Relaxed structures from a DFT study of interstitial C at the Si core of the basal 90° Shockley partial in SiC (P63mc)

They can include metastable forms and reference structures, such as a clean host or a free molecule. Learned potentials proposed many of the starting structures, and made any amorphous part.

The defect in the dipole's cell (C449Si448, charge -2), relaxed in r2SCAN:
897
Lattice="19.5304 -20.1947 -1.4829 17.7455 20.1947 1.5496 0 0 12.3107" pbc="T T T"
C 7.014 -2.98 -0.083
Si 5.336 -2.254 -0.097
C 19.106 -17.97 -0.005
Si 20.9 -17.346 -0.016
C 20.986 -15.451 0.003
C 15.689 -15.427 0.014
Si 17.46 -14.805 0.012
Si 22.777 -14.826 0.004
C 17.501 -12.909 0.025
C 22.817 -12.921 0.026
Si 15.736 -12.28 0.027
Si 21.043 -12.285 0.026
Si 26.39 -12.312 0.047
C 10.43 -10.419 0.027
C 15.738 -10.398 0.038
C 21.055 -10.39 0.039
Si 13.964 -9.783 0.038
Si 19.275 -9.758 0.042
Si 24.622 -9.743 0.046
C 8.65 -7.953 0.004
Si 10.422 -7.361 0.037
Si 6.937 -4.855 -0.032
C 33.748 -2.814 0.031
Si 31.972 -2.152 0.037
C 26.401 -10.398 0.052
C 13.943 -7.902 0.051
C 19.253 -7.862 0.054
C 24.619 -7.831 0.055
C 29.98 -7.837 0.066
Si 15.699 -7.26 0.057
Si 21.027 -7.225 0.055
Si 26.406 -7.174 0.059
C 10.414 -5.51 0.06
C 15.646 -5.375 0.076
C 20.972 -5.336 0.065
C 26.392 -5.267 0.068
C 31.823 -5.324 0.055
Si 12.141 -4.821 0.08
Si 17.396 -4.726 0.074
Si 22.747 -4.684 0.06
Si 28.184 -4.573 0.058
C 12.085 -2.935 0.124
C 17.276 -2.834 0.087
C 22.622 -2.794 0.06
C 28.174 -2.604 0.053
Si 15.483 -2.219 0.106
Si 20.799 -2.182 0.07
Si 26.196 -2.073 0.08
C 15.248 -0.334 0.13
C 20.549 -0.3 0.065
Si 18.758 0.323 0.082
Si 23.982 0.364 0.108
Si 10.322 -2.409 0.153
C 25.712 -0.244 0.23
Si 13.425 0.278 0.185
C 9.897 -0.576 0.45
C 8.31 -0.56 1.102
Si 7.892 -2.393 1.443
C 2.936 -0.318 1.431
Si 4.76 0.293 1.377
C 4.94 2.184 1.44
Si 6.778 2.768 1.443
Si 18.243 -17.335 1.537
C 23.659 -15.471 1.539
C 18.331 -15.441 1.547
Si 20.11 -14.812 1.546
Si 7.769 -7.354 1.537
C 7.782 -5.496 1.522
C 4.441 -2.876 1.455
Si 2.716 -2.214 1.465
C 29.602 -0.186 1.537
Si 36.682 0.332 1.539
Si 31.384 0.375 1.55
C 6.821 4.676 1.497
C 15.803 12.309 1.54
C 21.101 12.284 1.536
Si 17.586 12.932 1.535
Si 22.873 12.885 1.535
Si 12.246 12.973 1.544
C 17.649 14.824 1.52
C 22.911 14.763 1.515
Si 14.103 15.485 1.527
Si 19.437 15.452 1.51
C 19.56 17.349 1.484
Si 17.814 17.995 1.495
Si 14.828 -14.784 1.555
C 14.858 -12.896 1.565
C 20.154 -12.912 1.562
C 25.49 -12.945 1.579
Si 13.09 -12.278 1.564
Si 18.384 -12.283 1.565
Si 23.714 -12.292 1.57
C 13.09 -10.408 1.574
C 18.391 -10.393 1.578
C 23.727 -10.389 1.582
Si 11.314 -9.812 1.569
Si 16.616 -9.765 1.579
Si 21.944 -9.752 1.581
Si 27.294 -9.744 1.594
C 11.304 -7.947 1.577
C 16.591 -7.875 1.593
C 21.929 -7.851 1.593
C 27.301 -7.823 1.598
Si 13.056 -7.301 1.591
Si 18.355 -7.241 1.595
Si 23.709 -7.205 1.594
Si 29.083 -7.166 1.6
C 13.021 -5.426 1.615
C 18.297 -5.354 1.609
C 23.663 -5.314 1.602
C 29.098 -5.236 1.599
Si 9.545 -4.92 1.6
Si 14.755 -4.753 1.619
Si 20.059 -4.709 1.606
Si 30.926 -4.656 1.589
Si 25.446 -4.647 1.603
C 14.652 -2.86 1.646
C 19.932 -2.818 1.612
C 25.33 -2.765 1.613
C 31.003 -2.761 1.578
Si 18.127 -2.199 1.624
Si 34.672 -2.186 1.564
Si 23.47 -2.15 1.609
Si 29.198 -2.033 1.577
C 17.905 -0.314 1.63
C 23.116 -0.282 1.617
C 34.883 -0.292 1.551
Si 21.366 0.337 1.614
C 10.508 2.084 1.645
C 15.93 2.202 1.63
C 21.226 2.235 1.602
C 31.585 2.269 1.559
C 26.405 2.393 1.588
Si 12.302 2.769 1.639
Si 17.695 2.837 1.612
Si 22.971 2.88 1.592
Si 33.352 2.874 1.557
Si 28.151 2.991 1.567
C 12.236 4.671 1.598
C 17.61 4.728 1.59
C 22.91 4.769 1.579
C 28.174 4.857 1.566
Si 8.627 5.288 1.561
Si 14.02 5.331 1.593
Si 19.377 5.366 1.582
Si 24.659 5.431 1.572
Si 29.941 5.437 1.568
C 8.637 7.218 1.556
C 13.992 7.238 1.573
C 19.337 7.26 1.568
C 24.639 7.305 1.567
C 29.954 7.314 1.575
Si 12.205 7.864 1.568
Si 17.559 7.88 1.568
Si 22.868 7.894 1.565
Si 28.179 7.912 1.572
C 12.21 9.774 1.554
C 17.551 9.771 1.555
C 22.856 9.769 1.556
Si 10.433 10.437 1.55
Si 15.777 10.408 1.553
Si 21.09 10.397 1.552
Si 26.399 10.375 1.562
C 9.559 -3.089 1.664
Si 12.87 -2.261 1.672
Si 16.1 0.308 1.657
Si 26.57 0.511 1.7
C 12.575 -0.378 1.753
Si 10.705 0.184 1.887
Si 7.492 0.206 2.751
C 5.622 -0.36 2.886
Si 6.937 -4.854 3.046
C 7.014 -2.98 2.995
Si 5.336 -2.254 2.981
Si 2.074 0.321 2.981
C 7.685 2.104 2.971
C 2.243 2.213 3
Si 4.056 2.827 2.988
Si 5.931 5.334 3.038
Si 22.073 15.421 3.046
C 16.902 17.363 3.039
C 19.107 -17.969 3.073
Si 20.901 -17.345 3.062
C 20.986 -15.45 3.081
C 15.695 -15.423 3.091
Si 17.464 -14.802 3.089
Si 22.777 -14.825 3.082
C 17.503 -12.907 3.102
C 22.817 -12.92 3.104
Si 15.738 -12.277 3.104
Si 21.043 -12.284 3.104
Si 26.39 -12.311 3.125
C 10.43 -10.417 3.105
C 15.739 -10.396 3.115
C 21.054 -10.39 3.118
C 26.401 -10.396 3.13
Si 13.964 -9.782 3.115
Si 19.274 -9.758 3.12
Si 24.622 -9.742 3.124
C 8.65 -7.953 3.082
C 13.943 -7.901 3.129
C 19.252 -7.863 3.132
C 24.618 -7.829 3.132
C 29.977 -7.826 3.138
Si 10.423 -7.361 3.115
Si 15.699 -7.259 3.135
Si 21.025 -7.227 3.133
Si 26.404 -7.171 3.136
C 10.415 -5.51 3.138
C 20.968 -5.338 3.144
C 26.387 -5.258 3.141
C 31.818 -5.319 3.128
Si 22.74 -4.688 3.144
Si 28.179 -4.558 3.134
C 33.741 -2.812 3.106
C 28.164 -2.584 3.128
Si 26.187 -2.056 3.138
Si 31.964 -2.148 3.11
C 32.234 -0.263 3.091
C 25.674 -0.239 3.125
Si 34.027 0.346 3.089
Si 23.956 0.367 3.14
Si 28.713 0.52 3.097
C 34.21 2.238 3.091
C 23.838 2.268 3.129
C 28.997 2.385 3.098
Si 9.544 2.692 3.138
Si 20.344 2.854 3.14
Si 30.752 2.924 3.098
Si 25.552 2.971 3.114
C 9.528 4.625 3.117
C 14.933 4.71 3.136
C 20.266 4.742 3.123
C 25.535 4.841 3.111
C 30.81 4.809 3.105
Si 11.32 5.297 3.128
Si 16.708 5.353 3.128
Si 22.025 5.385 3.116
Si 27.297 5.457 3.105
C 11.311 7.218 3.109
C 16.671 7.252 3.11
C 21.992 7.273 3.106
C 27.293 7.325 3.109
Si 9.531 7.866 3.096
Si 14.885 7.873 3.109
Si 20.219 7.884 3.105
Si 25.519 7.911 3.105
C 9.539 9.784 3.087
C 14.884 9.771 3.095
C 20.207 9.77 3.093
C 25.512 9.774 3.101
Si 13.107 10.417 3.092
Si 18.439 10.404 3.091
Si 23.739 10.385 3.093
C 13.132 12.325 3.083
C 18.46 12.3 3.076
C 23.741 12.26 3.079
Si 14.922 12.945 3.078
Si 20.236 12.919 3.072
C 14.982 14.839 3.066
C 20.293 14.808 3.053
Si 16.781 15.466 3.057
C 15.647 -5.375 3.154
Si 12.142 -4.821 3.158
Si 17.397 -4.726 3.153
C 12.085 -2.935 3.202
C 17.278 -2.833 3.167
C 22.607 -2.799 3.151
Si 10.322 -2.409 3.231
Si 15.484 -2.219 3.185
Si 20.787 -2.181 3.155
C 15.25 -0.333 3.21
C 20.529 -0.301 3.16
Si 18.747 0.323 3.17
C 13.241 2.17 3.189
C 18.589 2.218 3.153
Si 15.016 2.818 3.168
Si 13.426 0.278 3.264
C 9.897 -0.576 3.527
C 8.31 -0.56 4.18
C 4.441 -2.876 4.532
Si 7.892 -2.393 4.52
Si 2.716 -2.214 4.542
C 2.935 -0.318 4.508
Si 4.76 0.293 4.454
Si 26.588 0.508 4.525
C 4.94 2.184 4.517
Si 6.778 2.768 4.52
Si 18.245 -17.333 4.616
C 23.659 -15.471 4.617
C 18.332 -15.44 4.626
Si 14.84 -14.772 4.632
Si 20.111 -14.811 4.624
C 14.864 -12.888 4.642
C 20.154 -12.912 4.641
Si 13.093 -12.276 4.642
Si 18.385 -12.282 4.643
Si 23.714 -12.291 4.648
Si 11.314 -9.811 4.647
Si 7.769 -7.353 4.615
C 7.782 -5.496 4.599
Si 34.672 -2.185 4.639
C 34.888 -0.291 4.625
C 29.636 -0.177 4.632
Si 36.684 0.333 4.615
Si 31.412 0.383 4.636
C 31.599 2.277 4.633
C 26.421 2.391 4.637
Si 33.362 2.879 4.632
Si 28.165 3.009 4.633
C 6.821 4.676 4.575
C 28.176 4.87 4.643
Si 8.627 5.288 4.638
Si 24.657 5.439 4.644
Si 29.947 5.444 4.644
C 8.637 7.218 4.633
C 19.337 7.26 4.647
C 24.638 7.311 4.644
Si 12.204 7.865 4.646
Si 17.559 7.88 4.647
Si 22.867 7.897 4.643
Si 28.179 7.915 4.649
C 12.208 9.776 4.632
C 17.551 9.771 4.633
C 22.855 9.77 4.634
Si 10.431 10.441 4.625
Si 15.778 10.408 4.631
Si 21.089 10.398 4.629
Si 26.399 10.376 4.641
C 15.804 12.308 4.618
C 21.101 12.285 4.614
Si 17.586 12.932 4.613
Si 22.873 12.886 4.613
Si 12.244 12.978 4.619
C 17.65 14.824 4.597
C 22.911 14.763 4.593
Si 14.101 15.487 4.603
Si 19.438 15.452 4.588
C 19.56 17.349 4.561
Si 17.814 17.996 4.572
C 18.012 19.892 4.555
C 25.49 -12.945 4.656
C 13.09 -10.406 4.651
C 18.391 -10.393 4.656
C 23.728 -10.387 4.66
Si 16.615 -9.765 4.658
Si 21.945 -9.75 4.659
Si 27.293 -9.74 4.672
C 11.304 -7.947 4.655
C 16.591 -7.875 4.672
C 21.93 -7.849 4.67
C 27.299 -7.816 4.676
Si 13.056 -7.301 4.669
Si 18.356 -7.24 4.674
Si 23.711 -7.202 4.673
Si 29.083 -7.162 4.675
C 13.021 -5.426 4.692
C 18.298 -5.353 4.689
C 23.666 -5.309 4.681
C 29.097 -5.232 4.672
Si 9.545 -4.92 4.678
Si 14.755 -4.753 4.697
Si 20.06 -4.708 4.688
Si 30.926 -4.652 4.665
Si 25.448 -4.636 4.68
C 9.559 -3.089 4.741
C 14.652 -2.86 4.724
C 19.934 -2.817 4.699
C 25.338 -2.753 4.681
C 31.004 -2.757 4.654
Si 12.869 -2.261 4.75
Si 18.128 -2.199 4.708
Si 23.478 -2.145 4.687
Si 29.203 -2.025 4.664
C 17.907 -0.314 4.719
C 23.142 -0.275 4.687
Si 16.101 0.308 4.741
Si 21.38 0.339 4.693
C 10.508 2.084 4.723
C 15.93 2.202 4.71
C 21.228 2.235 4.678
Si 12.302 2.769 4.717
Si 17.695 2.838 4.693
Si 22.971 2.882 4.665
C 12.235 4.671 4.676
C 17.61 4.728 4.67
C 22.91 4.771 4.654
Si 14.02 5.332 4.671
Si 19.377 5.366 4.662
C 13.992 7.239 4.651
C 29.955 7.32 4.652
C 12.575 -0.378 4.831
Si 10.705 0.184 4.965
Si 7.492 0.206 5.829
C 5.622 -0.36 5.963
C 7.685 2.104 6.049
Si 20.902 -17.345 6.141
Si 6.937 -4.854 6.124
C 7.014 -2.98 6.073
Si 5.336 -2.254 6.059
C 25.753 -0.23 6.061
Si 2.074 0.321 6.058
C 2.244 2.213 6.078
Si 4.056 2.827 6.066
Si 5.931 5.334 6.116
Si 20.236 12.918 6.15
C 14.982 14.839 6.142
C 20.293 14.808 6.131
Si 22.073 15.421 6.124
Si 16.781 15.466 6.134
C 16.902 17.363 6.115
C 19.108 -17.969 6.152
C 20.987 -15.45 6.159
C 15.695 -15.422 6.17
Si 17.464 -14.802 6.169
Si 22.777 -14.825 6.16
C 17.503 -12.907 6.181
C 22.817 -12.92 6.182
Si 15.738 -12.277 6.184
Si 21.044 -12.283 6.182
Si 26.39 -12.31 6.202
C 10.43 -10.418 6.183
C 15.739 -10.396 6.195
C 21.055 -10.388 6.196
C 26.401 -10.396 6.206
Si 13.964 -9.782 6.194
Si 19.276 -9.757 6.198
Si 24.623 -9.74 6.202
C 8.65 -7.953 6.16
C 13.943 -7.901 6.207
C 19.255 -7.861 6.211
C 24.621 -7.825 6.21
C 29.979 -7.83 6.211
Si 10.422 -7.361 6.193
Si 15.699 -7.26 6.213
Si 21.029 -7.223 6.212
Si 26.405 -7.162 6.216
C 10.414 -5.51 6.215
C 15.646 -5.375 6.232
C 20.975 -5.333 6.224
C 31.821 -5.32 6.202
C 26.39 -5.243 6.222
Si 12.141 -4.821 6.235
Si 17.396 -4.726 6.231
Si 22.751 -4.678 6.227
Si 28.187 -4.559 6.214
C 17.276 -2.835 6.246
C 22.63 -2.787 6.239
C 33.747 -2.814 6.182
C 28.176 -2.592 6.205
Si 20.803 -2.18 6.238
Si 31.972 -2.148 6.188
Si 26.222 -2.049 6.206
C 20.564 -0.298 6.248
C 32.263 -0.263 6.17
Si 34.043 0.346 6.168
Si 24.017 0.379 6.194
Si 28.891 0.584 6.177
C 18.596 2.217 6.233
C 34.212 2.24 6.172
C 23.851 2.275 6.197
C 29.051 2.443 6.165
Si 9.544 2.692 6.215
Si 15.016 2.818 6.246
Si 20.352 2.852 6.22
Si 25.557 2.99 6.16
Si 30.79 2.96 6.171
C 9.527 4.626 6.195
C 14.932 4.71 6.214
C 20.27 4.742 6.202
C 30.828 4.833 6.182
C 25.537 4.851 6.176
Si 11.32 5.297 6.206
Si 16.708 5.354 6.206
Si 22.029 5.384 6.194
Si 27.3 5.462 6.181
C 11.311 7.219 6.186
C 16.67 7.253 6.188
C 21.994 7.273 6.184
C 27.295 7.328 6.188
Si 9.531 7.868 6.173
Si 14.885 7.873 6.187
Si 20.22 7.884 6.184
Si 25.52 7.907 6.185
C 9.538 9.787 6.163
C 14.884 9.771 6.172
C 20.208 9.769 6.171
C 25.512 9.772 6.18
Si 13.106 10.418 6.168
Si 18.439 10.404 6.169
Si 23.739 10.384 6.171
C 13.131 12.326 6.158
C 18.46 12.3 6.154
C 23.741 12.259 6.157
Si 14.922 12.946 6.154
C 12.084 -2.935 6.279
Si 10.322 -2.409 6.308
Si 15.483 -2.219 6.264
C 15.248 -0.334 6.29
Si 13.425 0.277 6.342
Si 18.765 0.323 6.254
C 13.241 2.17 6.267
C 9.896 -0.576 6.605
Si 26.831 0.62 7.228
C 8.309 -0.56 7.258
Si 4.76 0.293 7.532
C 4.441 -2.876 7.61
Si 7.892 -2.393 7.598
Si 2.716 -2.214 7.62
C 2.935 -0.318 7.587
C 4.94 2.184 7.595
Si 6.778 2.768 7.598
C 19.56 17.349 7.639
Si 17.814 17.996 7.649
C 18.013 19.892 7.633
Si 18.245 -17.334 7.695
C 23.659 -15.471 7.695
C 18.332 -15.441 7.705
Si 14.828 -14.786 7.71
Si 20.111 -14.811 7.702
C 14.857 -12.898 7.72
C 20.154 -12.912 7.718
C 25.49 -12.945 7.734
Si 13.091 -12.277 7.722
Si 18.385 -12.282 7.722
Si 23.714 -12.291 7.725
C 13.09 -10.408 7.73
C 18.391 -10.393 7.734
C 23.729 -10.387 7.737
Si 11.314 -9.812 7.725
Si 16.616 -9.765 7.736
Si 21.948 -9.747 7.737
Si 27.294 -9.742 7.748
C 11.304 -7.947 7.733
C 16.591 -7.875 7.75
C 21.936 -7.843 7.748
Si 7.769 -7.354 7.693
Si 13.056 -7.301 7.747
Si 29.087 -7.171 7.749
C 7.782 -5.496 7.677
C 29.108 -5.254 7.744
Si 30.932 -4.659 7.741
C 31.017 -2.766 7.727
Si 34.675 -2.186 7.717
C 34.894 -0.292 7.706
C 29.689 -0.191 7.702
Si 36.688 0.332 7.695
Si 31.44 0.382 7.711
C 31.597 2.279 7.715
C 26.436 2.397 7.659
Si 22.987 2.882 7.745
Si 33.362 2.881 7.715
Si 28.178 3.02 7.705
C 6.821 4.676 7.652
C 17.611 4.728 7.747
C 22.918 4.768 7.732
C 28.184 4.874 7.721
Si 8.627 5.289 7.716
Si 14.02 5.332 7.748
Si 19.379 5.366 7.739
Si 24.67 5.419 7.729
Si 29.951 5.448 7.721
C 8.637 7.219 7.711
C 13.992 7.239 7.728
C 19.338 7.26 7.725
C 24.644 7.297 7.726
C 29.957 7.321 7.73
Si 12.205 7.865 7.723
Si 17.559 7.88 7.724
Si 22.871 7.89 7.722
Si 28.18 7.915 7.729
C 12.209 9.776 7.709
C 17.551 9.771 7.71
C 22.858 9.766 7.712
Si 10.432 10.44 7.701
Si 15.778 10.408 7.708
Si 21.091 10.396 7.707
Si 26.399 10.376 7.719
C 15.803 12.309 7.695
C 21.102 12.284 7.691
Si 17.586 12.932 7.69
Si 22.874 12.885 7.691
Si 12.245 12.977 7.694
C 17.649 14.824 7.674
C 22.911 14.763 7.67
Si 14.102 15.486 7.679
Si 19.437 15.452 7.666
C 27.301 -7.82 7.751
Si 18.357 -7.24 7.752
Si 23.72 -7.192 7.751
C 13.021 -5.426 7.77
C 18.299 -5.353 7.766
C 23.685 -5.293 7.76
Si 9.544 -4.92 7.756
Si 14.755 -4.753 7.775
Si 20.061 -4.708 7.765
Si 25.474 -4.601 7.774
C 9.559 -3.089 7.819
C 14.65 -2.861 7.801
C 19.935 -2.818 7.774
C 25.393 -2.687 7.779
Si 12.868 -2.262 7.827
Si 18.129 -2.2 7.784
Si 23.526 -2.13 7.777
Si 29.208 -2.045 7.751
C 17.91 -0.316 7.793
C 23.253 -0.257 7.778
Si 16.103 0.308 7.816
Si 21.438 0.343 7.778
C 10.508 2.084 7.801
C 15.932 2.202 7.787
C 21.244 2.235 7.757
Si 12.302 2.769 7.795
Si 17.698 2.838 7.77
C 12.235 4.672 7.753
C 12.573 -0.379 7.908
Si 10.704 0.184 8.043
C 27.153 -0.186 8.771
Si 7.492 0.206 8.907
C 5.622 -0.36 9.041
Si 5.335 -2.254 9.136
Si 2.075 0.321 9.137
C 7.685 2.104 9.126
Si 4.056 2.827 9.143
C 19.107 -17.97 9.23
Si 20.901 -17.346 9.219
C 20.986 -15.451 9.237
C 15.689 -15.428 9.247
Si 17.46 -14.805 9.245
Si 22.777 -14.825 9.238
C 8.65 -7.954 9.237
Si 6.937 -4.855 9.201
C 7.014 -2.981 9.15
Si 34.045 0.344 9.249
Si 28.822 0.462 9.208
C 2.244 2.213 9.156
Si 5.931 5.334 9.193
C 9.539 9.787 9.24
C 14.884 9.771 9.249
C 20.208 9.768 9.248
Si 13.106 10.417 9.246
Si 18.44 10.404 9.246
Si 23.74 10.382 9.249
C 13.131 12.326 9.235
C 18.46 12.299 9.231
C 23.741 12.258 9.234
Si 14.922 12.945 9.232
Si 20.236 12.918 9.227
C 14.982 14.839 9.219
C 20.293 14.807 9.208
Si 22.072 15.421 9.201
Si 16.781 15.466 9.211
C 16.904 17.362 9.193
C 17.501 -12.909 9.258
C 22.817 -12.92 9.259
Si 15.735 -12.281 9.261
Si 21.044 -12.283 9.259
Si 26.39 -12.311 9.28
C 10.43 -10.42 9.26
C 15.738 -10.398 9.272
C 21.056 -10.388 9.272
C 26.402 -10.397 9.284
Si 13.964 -9.783 9.272
Si 19.276 -9.757 9.275
Si 24.623 -9.741 9.279
C 13.943 -7.902 9.285
C 19.255 -7.861 9.288
C 24.622 -7.829 9.287
C 29.979 -7.832 9.293
Si 10.422 -7.361 9.27
Si 15.699 -7.26 9.291
Si 21.03 -7.223 9.289
Si 26.407 -7.168 9.291
C 10.414 -5.51 9.293
C 15.646 -5.376 9.309
C 20.976 -5.333 9.299
C 26.403 -5.259 9.3
C 31.822 -5.324 9.283
Si 12.141 -4.821 9.313
Si 17.396 -4.727 9.308
Si 22.753 -4.678 9.299
Si 28.219 -4.603 9.304
C 17.275 -2.835 9.322
C 22.634 -2.788 9.303
C 33.749 -2.816 9.261
C 28.255 -2.71 9.309
Si 15.482 -2.22 9.34
Si 20.808 -2.182 9.309
Si 31.975 -2.153 9.264
Si 26.371 -1.977 9.289
C 20.573 -0.3 9.308
C 32.265 -0.267 9.252
Si 18.771 0.323 9.321
Si 24.112 0.402 9.327
C 13.241 2.17 9.344
C 18.6 2.217 9.308
C 34.212 2.238 9.251
C 23.856 2.283 9.283
C 28.983 2.354 9.252
Si 9.544 2.693 9.293
Si 15.016 2.818 9.322
Si 20.357 2.851 9.295
Si 25.593 2.904 9.256
Si 30.746 2.92 9.254
C 9.527 4.626 9.272
C 14.932 4.71 9.291
C 20.272 4.74 9.278
C 25.557 4.799 9.259
C 30.808 4.805 9.259
Si 11.32 5.297 9.284
Si 16.708 5.354 9.283
Si 22.032 5.38 9.271
Si 27.303 5.453 9.262
C 11.311 7.219 9.264
C 16.67 7.253 9.266
C 21.994 7.269 9.261
C 27.295 7.322 9.266
Si 9.531 7.868 9.25
Si 14.885 7.873 9.264
Si 20.221 7.883 9.261
Si 25.522 7.906 9.261
C 25.513 9.771 9.257
C 12.084 -2.935 9.357
Si 10.321 -2.409 9.386
C 15.247 -0.335 9.364
Si 13.425 0.278 9.418
C 25.858 -0.191 9.618
C 9.896 -0.576 9.683
C 8.309 -0.56 10.335
Si 4.76 0.293 10.61
C 4.441 -2.876 10.688
Si 7.892 -2.393 10.676
Si 2.716 -2.214 10.698
C 2.935 -0.318 10.665
C 4.94 2.184 10.673
Si 6.778 2.768 10.676
C 6.821 4.676 10.73
C 22.911 14.763 10.748
Si 19.437 15.452 10.743
C 19.56 17.349 10.717
Si 17.814 17.995 10.727
C 18.014 19.891 10.713
Si 18.241 -17.336 10.771
C 23.659 -15.471 10.772
C 18.329 -15.442 10.781
Si 14.827 -14.785 10.789
Si 20.109 -14.812 10.779
C 14.858 -12.898 10.798
C 20.153 -12.912 10.795
C 25.49 -12.945 10.812
Si 13.09 -12.28 10.799
Si 18.383 -12.283 10.798
Si 23.714 -12.292 10.803
C 13.089 -10.409 10.807
C 18.391 -10.394 10.811
C 23.728 -10.388 10.814
Si 11.314 -9.812 10.802
Si 16.615 -9.766 10.813
Si 21.946 -9.75 10.815
Si 27.294 -9.744 10.826
C 11.304 -7.948 10.81
C 16.591 -7.876 10.827
C 21.932 -7.849 10.826
C 27.302 -7.824 10.83
Si 7.769 -7.354 10.77
Si 13.056 -7.301 10.825
Si 18.356 -7.241 10.829
Si 23.714 -7.2 10.827
Si 29.089 -7.179 10.839
C 7.782 -5.496 10.755
C 13.021 -5.426 10.848
C 18.298 -5.354 10.842
C 23.674 -5.309 10.834
C 29.113 -5.27 10.845
Si 9.544 -4.92 10.833
Si 20.061 -4.709 10.839
Si 30.934 -4.668 10.826
Si 25.465 -4.63 10.84
C 19.934 -2.818 10.844
C 25.384 -2.758 10.838
C 31.027 -2.773 10.818
Si 34.674 -2.186 10.797
Si 23.528 -2.146 10.834
Si 29.228 -2.076 10.812
C 23.216 -0.269 10.84
C 34.891 -0.293 10.788
C 29.634 -0.211 10.757
Si 21.423 0.337 10.842
Si 36.686 0.331 10.774
Si 31.407 0.372 10.781
C 21.242 2.233 10.833
C 31.582 2.268 10.791
C 26.428 2.383 10.843
Si 17.698 2.837 10.844
Si 22.986 2.879 10.822
Si 33.352 2.874 10.789
Si 28.164 2.996 10.802
C 12.235 4.671 10.831
C 17.611 4.728 10.823
C 22.917 4.767 10.812
C 28.179 4.858 10.797
Si 8.627 5.289 10.794
Si 14.02 5.331 10.826
Si 19.379 5.365 10.815
Si 24.671 5.413 10.797
Si 29.944 5.438 10.8
C 8.637 7.219 10.788
C 13.992 7.239 10.806
C 19.338 7.26 10.801
C 24.644 7.293 10.796
C 29.955 7.314 10.807
Si 12.205 7.865 10.801
Si 17.559 7.88 10.802
Si 22.872 7.889 10.798
Si 28.179 7.912 10.806
C 12.209 9.775 10.787
C 17.551 9.771 10.788
C 22.858 9.765 10.789
Si 10.432 10.439 10.78
Si 15.777 10.408 10.786
Si 21.091 10.395 10.785
Si 26.399 10.375 10.796
C 15.803 12.309 10.773
C 21.102 12.283 10.769
Si 17.586 12.932 10.768
Si 22.874 12.885 10.769
Si 12.245 12.974 10.773
C 17.649 14.824 10.752
Si 14.103 15.485 10.758
Si 14.755 -4.753 10.852
C 9.559 -3.089 10.897
C 14.651 -2.86 10.878
Si 12.869 -2.262 10.905
Si 18.129 -2.2 10.857
C 17.908 -0.315 10.861
Si 16.102 0.308 10.889
C 10.508 2.084 10.878
C 15.932 2.202 10.863
Si 12.302 2.769 10.872
C 12.573 -0.379 10.986
Si 10.704 0.184 11.12
Si 26.567 0.534 11.149
Si 7.492 0.206 11.984
C 5.622 -0.36 12.119
Si 2.074 0.321 12.215
C 7.685 2.104 12.204
C 2.244 2.213 12.234
Si 4.056 2.827 12.221
C 32.238 -0.266 12.325
Si 34.028 0.345 12.324
Si 28.767 0.521 12.266
C 34.205 2.237 12.326
C 29.002 2.385 12.335
Si 30.754 2.926 12.335
C 9.528 4.626 12.35
C 25.538 4.836 12.346
C 30.81 4.809 12.338
Si 5.931 5.334 12.271
Si 22.03 5.383 12.348
Si 27.3 5.452 12.34
C 11.311 7.219 12.342
C 16.67 7.252 12.343
C 21.993 7.271 12.338
C 27.295 7.32 12.342
Si 9.532 7.867 12.328
Si 14.885 7.873 12.342
Si 20.22 7.884 12.338
Si 25.52 7.903 12.337
C 9.54 9.786 12.32
C 14.884 9.771 12.327
C 20.208 9.769 12.326
C 25.512 9.769 12.334
Si 13.106 10.416 12.324
Si 18.439 10.404 12.324
Si 23.74 10.382 12.326
C 13.131 12.325 12.315
C 18.46 12.3 12.309
C 23.741 12.258 12.312
Si 14.921 12.945 12.31
Si 20.236 12.918 12.305
C 14.982 14.839 12.299
C 20.293 14.807 12.286
Si 22.072 15.421 12.279
Si 16.781 15.465 12.29
C 16.903 17.362 12.272
C 13.241 2.17 12.421
C 18.595 2.217 12.384
C 23.844 2.266 12.37
Si 9.544 2.692 12.37
Si 15.016 2.818 12.399
Si 20.351 2.852 12.37
Si 25.555 2.971 12.367
C 14.933 4.71 12.368
C 20.27 4.741 12.355
Si 11.32 5.297 12.361
Si 16.708 5.353 12.36
C 18.013 19.891 13.791
